{"compound": "ReTeSe", "space_group": "P-1, No. 2", "method": "r²SCAN+rVV10", "net magnetic moment [μB per atom]": 0.00}
{"compound": "Cs2NaGdH4F2", "space_group": "I4/mmm, No. 139", "method": "r²SCAN+rVV10", "remark": "the magnetic order is undecided", "net magnetic moment [μB per atom]": 0.70}
{"compound": "BaSnSb2", "space_group": "I4/mcm, No. 140", "method": "r²SCAN+rVV10", "net magnetic moment [μB per atom]": 0.00}
{"compound": "ordered TaRu2Sn0.5Ge0.5", "space_group": "P4/mmm, No. 123", "method": "r2SCAN", "net magnetic moment [μB per atom]": 0.00}
{"compound": "LuCdAsSe", "space_group": "Pnma, No. 62", "method": "r²SCAN+rVV10", "net magnetic moment [μB per atom]": 0.00}
{"compound": "KB4P5", "space_group": "P2221, No. 17", "method": "r2SCAN", "net magnetic moment [μB per atom]": 0.00}
{"compound": "Y2Th3Pa2Ge2Si11", "space_group": "Pm, No. 6", "method": "r2SCAN", "net magnetic moment [μB per atom]": 0.00}
{"compound": "Fe13Al4Si9", "space_group": "P4/m, No. 83", "method": "r2SCAN", "remark": "the magnetic order is undecided", "net magnetic moment [μB per atom]": 0.03}